HSE03 gives ordered AlP₀.₆As₀.₄ [#160] a theoretical energy gap of 1.8 eV.
DFT (r2SCAN) gives the TaNbN (100) surface [#129] (film 6.3 angstroms in thickness) a N(E) within ~0.2 eV of E_F of 0.680 states/eV per atom.
PBE+D3(BJ) gives a two-dimensional (2D) nanosheet of ordered Cd₀.₅Zn₀.₅Cl₂ [#12] (N = 2 layers) an average nearest-neighbor distance of 2.513 angstrom, a vertical distance between the top and bottom atoms of 8.763 angstrom and an avg. interlayer spacing of 5.882 angstrom.
PET-OMat-S+D3(BJ) (machine-learned potential) gives the Se_S[0] defect (site 3 of 4) in Hf₃S₄Se₂ [#156] (pure-element reservoirs, 36-atom supercell) an energy of formation of 0.6 eV.